We ran HSE06 hybrid DFT on the neutral Cr vacancy (V_Cr) in Ba₃CrO₅ in No. 140 (36-atom cell) (remark: doubtful) and found that its computed widest gap near the Fermi level is 0.759 eV.

When Mg₄BC in No. 156 is calculated with PET-OMat-S (machine-learned potential), the shear modulus (Hill average) is 41.28 GPa, the Young's modulus (Hill average) is 103.4 GPa, the highest zone-centre vibration of the computed cell is 839.8 cm⁻¹, the Poisson's ratio (Hill average) is 0.252, the longitudinal speed of sound in a polycrystal is 7.475 km/s and the transverse speed of sound in a polycrystal is 4.302 km/s.

We ran BEEF-vdW on the (0001) surface of Ni3AuSb8 in R-3 (7.3 Å film) (remark: doubtful: it includes the strain energy of another functional's geometry) and found that its surface energy is 0.95 J/m².

When the (100) surface plane of Mn₂Zr₂CGe₂ in No. 139 (5.7 Å film) is calculated with HSE03, the work function is 3.87 eV.